[PBEsol ΔSCF on r2SCAN+rVV10 geometries] dried amorphous SiO2 substrate with exposed, strained silicon sites and 1.4 × 10¹⁴ free OH groups per cm², O atom (in C2H4O; bonded to C, and to Si of the surface) of reacted MeCHO (inserted into a surface Si-O bond), adsorbate coverage of 0.69 per nm² (remark: its lab check passed, but had no case like this; one small patch, and a learned potential made the glass; the surface is metastable, as it has a lower form; other products may be lower): O 1s binding energy (referenced to the vacuum level of the adsorbate-free surface, calibrated to one measured line) = 538.02 eV, EB(O 1s) − EB(substrate O 1s) = -0.16 eV